Task: estimate the r2SCAN meta-GGA result for Ge₂SrZn₂ (I4/mmm).
Answer: VLT (10 nm film) 35 %

Q: What does r2SCAN meta-GGA give for TiFePtZn (F-43m)?
A: The Fermi-level density of states g(EF) in the presence of SOC is 0.33 per eV per atom.

Q: What does r²SCAN with hybrid band edges give for the GaN–a-Ba₀.₇Al₀.₃O₁.₁₅ interface (remark: a learned potential made the glass; this method failed a lab check: barrier for electrons)?
A: The electron barrier from GaN into Ba₀.₇Al₀.₃O₁.₁₅ is 1.72 eV.

Task: estimate the r²SCAN+rVV10 with HSE06 band edges result for Mn on Cd's site in HgCd7Te8 (F-43m) (site 24g at 0.0 0.25 0.25, in the growth that favours it most).
Answer: defect formation enthalpy with the Fermi energy at midgap 0.08 eV

Task: estimate the r²SCAN+rVV10 result for YTe5 (Cmcm).
Answer: VLT (10 nm film) 49 %

Q: What does r2SCAN meta-GGA give for Al₂FeSi₂ (C2/m)?
A: The shear modulus of elasticity is 83.9 GPa, the E is 209 GPa, the Poisson ratio (ν) is 0.25, the theoretical density is 3.96 g/cm³, the K is 137 GPa and the universal anisotropy factor AU is 0.25.

Q: What does r²SCAN with HSE06 band edges give for Al replacing Mg (Al_Mg) in Cu₂MgS₄Ti (I-42m) (remark: further charges may be stable)?
A: The (0/-) acceptor level above the valence band is 1.83 eV and the (0/-) acceptor level below the conduction band is 0.12 eV.

Q: What does r2SCAN meta-GGA give for recoil-free γ-ray resonance absorption by gold-197 in AuPd₆Zn₃ (P2₁/m)?
A: The Mössbauer quadrupole splitting of gold is 0.24 mm/s, the EFG Vzz (Au) is 2.12 ×10²¹ V/m² and the (Vxx − Vyy)/Vzz at the Au site is 0.62.

Q: What does r2SCAN meta-GGA give for amorphous Bi₀.₆₃Ti₀.₂₄Ge₀.₁₃O₁.₆₈₅ (remark: a learned potential made the glass)?
A: The static dielectric constant ε0 is 27.517.

Q: What does r²SCAN shifted to the HSE06 gap give for Rb6RhF12 (P-1)?
A: The birefringence at a wavelength of 589 nm is 0.141.

Task: estimate the r²SCAN+SOC result for hole carriers in In₄PbSr₃ (Cmcm) (remark: The undoped crystal's own electrons and holes change the coefficient by 10 μV/K or more up to 10²⁰ per cm³ at 300 K, up to 10²¹ at 600 K and up to 10²¹ at 900 K, and the second set's often at heavier doping and lower temperature too. Those values hang on the overlap, and on giving electrons and holes the same relaxation time. r2SCAN can close a real gap. HSE06 gives these bands no gap).
Answer: Seebeck coefficient α for a doping density of 1e+18/cm³ at 600 K 2 μV K⁻¹, Seebeck coefficient α for a doping density of 1e+19/cm³ at 600 K 2 μV K⁻¹ and Seebeck coefficient α for a doping density of 1e+20/cm³ at 600 K 5 μV K⁻¹

Q: What does r²SCAN+U give for FFeO₄Se (C2/c)?
A: The single-axis rms displacement u_rms (Fe, 0 K) is 0.041 Å, the single-axis rms displacement u_rms (Se, 0 K) is 0.036 Å, the single-axis rms displacement u_rms (O, 0 K) is 0.063 Å and the single-axis rms displacement u_rms (F, 0 K) is 0.065 Å.